Computed values

LC-ωPBE predicts that InGaAl4P2As4 in Cm has a theoretical band gap of 6.47 eV.